We ran r²SCAN+rVV10 on SrHTe (R3m, No. 160) and found that its in-plane (ab) electron effective mass is 0.52 m_0 and its electron mass parallel to the c-axis is 0.77 m_0.
We ran r²SCAN+U on BiFeVO5 (P-1, No. 2) and found that its electron effective mass me* at 18° to [101] is 2.8 m_0, its electron effective mass me* at 9° to [11−1] is 4.8 m_0 and its electron effective mass me* at 17° to [011] is 12 m_0.
We ran r²SCAN+rVV10 on Cs4AuHCl2 (P2/m, No. 10) and found that its electron effective mass me* at 9° to [10−1] is 0.73 m_0 and its electron effective mass perpendicular to that direction is 0.50 m_0.
When TlAs2O6 (P-31m, No. 162) is calculated with r²SCAN, the in-plane (ab) electron effective mass is 0.33 m_0 and the electron mass parallel to the c-axis is 0.26 m_0.
When LiAl2(OH)6Cl layered double hydroxide is calculated with r²SCAN+rVV10, the in-plane (ab) electron effective mass is 0.53 m_0 and the electron mass parallel to the c-axis is 0.60 m_0.
When Ag3CoF6 (Immm, No. 71) is calculated with r²SCAN+U, the electron effective mass along the a axis is 0.54 m_0, the electron mass parallel to the c-axis is 0.54 m_0 and the electron m* (∥ b) is 0.56 m_0.
When TcI2Cl2 (Immm, No. 71) is calculated with r²SCAN+rVV10, the electron effective mass along the a axis is 1.3 m_0, the electron mass parallel to the c-axis is 18 m_0 and the electron m* (∥ b) is 24 m_0.
We ran r²SCAN on PbPa2O6 (P-3m1, No. 164) and found that its in-plane (ab) electron effective mass is 9.1 m_0.